Computed values

Compound	Symmetry	Case	Theory	Remark	Result
the aqueous reaction HF + SnH3(SiH3) → SiH3F + SnH4	-	undissociated molecules at 1 mol/L in pure water, no explicit solvent	ωB97M-V/C-PCM//B3LYP-D4	checked against only a few measurements	ΔG at 25 °C -92.6 kJ mol⁻¹
tin-doped HfO$_{2}$ in the polar Pca2_1 phase, Sn on 12.5% of cation sites	-	zero stress, single Hf$_{28}$Sn$_{4}$O$_{64}$ SQS cell, homogeneous polarization switching with polar and spacer layers interchanged	HSE06 on r2SCAN+rVV10 geometries	not checked against measurements; may be too low, as this method's own top may lie elsewhere	ΔE$_{sw}$ (switching barrier) 7.8 meV per formula unit
CuAl$_{2}$	#140	titanium incorporated on the copper sublattice	RPBE on r2SCAN geometries	not checked against measurements	dissolution energy of Ti with elemental bulk Ti and Cu as reference states 1.10 eV
low-density amorphous InGaZnO$_{4}$ (5.24 g/cm³)	-	In atom (bonded to 5 O; 3.50 Å from the defect) at interstitial H (charge +1; as a hydroxyl; nearest metals Zn at 2.4 Å, In at 2.6 Å, Zn at 2.6 Å, Zn at 2.8 Å and In at 2.9 Å)	r2SCAN	not checked against measurements; a learned potential made the glass; without the cell's charged background, about 0.2 eV higher per unit of positive charge; with the core hole its sign may differ	initial-state indium 1s core-electron binding energy minus its mean value in the film without defects 0.13 eV; ΔE$_{B}$(In 1s, initial state) with respect to the same site in the defect-free cell 0.11 eV
polar orthorhombic (Pca21) ZrO2 with La on 12.5% of the cation sites, Ge on 6.25% of the cation sites and compensating vacancies on 3.12% of the O sites	-	stress-free, one quasi-random Zr26La4Ge2O62 cell, single domain, axis 1 the long one and 3 along the polarization as counted from fluorite	r2SCAN+rVV10	the polar phase is strongly distorted; a more distorted form of the stress-free polar phase is lower	clamped-ion term e33^(0) 0.46 C m⁻²; relaxed-ion minus clamped-ion piezoelectric constant e33 -1.10 C m⁻²; frozen-ion elastic constant C33 398 GPa
electron-induced cleavage of a free MgCl(SH) molecule into neutral MgCl, the SH⁺ fragment ion and 2 outgoing electrons	-	-	r2SCAN-D4//ωB97X-D3(BJ)	not checked against measurements	thermochemical onset at 0 K 13.79 eV
W$_{2}$C	#162	interstitial hydrogen atom, energetically most favorable site, gaseous H$_{2}$ as the H reservoir	r2SCAN+rVV10 on rescaled r2SCAN geometries	not checked against measurements	E$_{sol}$ (no ZPE) 0.56 eV; heat of solution with the ZPE correction calculated in r2SCAN 0.53 eV
SiCl$_{2}$(OSiH$_{3}$)⁺ + Cl + 2e⁻ channel in electron ionization of gaseous SiCl$_{3}$(OSiH$_{3}$)	-	-	B2GP-PLYP-D3(BJ)//ωB97X-D3(BJ)	not checked against measurements	thermochemical onset at 0 K 11.98 eV
SiO$_{2}$/Si$_{0.75}$Ge$_{0.25}$(110) strained to Si	-	Si atom (bonded to 3 O at 1.62 to 1.63 Å and 1 Si at 2.55 Å; 1.3 Å from the defect's centre; 5.3 Å into the amorphous SiO2 from the interface) at an O vacancy (charge 0; 5.5 Å into the amorphous SiO2 from the interface) in a stack	HSE06 ΔSCF	atoms' shifts narrowly missed their lab check; one small model of the interface; the frozen core made Si's shifts 12% too large in test molecules	Si 2p core-level shift (CLS) referenced to the same atom in the defect-free cell -0.56 eV
amorphous In-Ga-Zn-O (In:Ga:Zn = 3:1:1)	-	Zn atom (bonded to 4 O; 2.50 Å from the defect) at interstitial H (charge -1; as a hydroxyl; nearest metals Zn at 2.5 Å, Ga at 2.5 Å, Zn at 2.5 Å, In at 2.6 Å and In at 2.8 Å)	r2SCAN	such values missed their lab check; a learned potential made the glass; it may ionize in a larger cell; metals trap two of the electrons, and in HSE06 such forms are almost never as stable as charge +1; includes a lasting rearrangement of the glass	⁶⁷Zn quadrupolar coupling constant C_Q -26.9 MHz; EFG asymmetry parameter η 0.39
wurtzite GaN	#186	erbium incorporated on the gallium sublattice, charge-neutral	PBEsol (partly with r2SCAN force constants) + T-matrix	not checked against measurements; from a small supercell, whose images affect the defect strongly	resonant frequency of phonon–defect scattering 2.5 THz
bond-switching model of amorphous SiO$_{2}$ at normal density	-	one H2O molecule, at the minimum-energy site of one simulation cell, centre 2.62 Å from the closest atom of the guest-free glass, closest contact H···O = 2.00 Å	rev-vdW-DF2 on r2SCAN+rVV10 geometries	not checked against measurements; the glass is a bond-switching model	solution energy (relative to the free gas, negative if bound) -0.41 eV